First-principles data

Within r2SCAN, MgFeSn4 (I4/mcm) is found to have a D_calc of 6.94 g/cm3, an E_compound − E_competing phases of 141 meV atom⁻¹, a cohesion energy of 3.16 eV atom⁻¹ and a DOS at EF of 0.26 per eV per atom.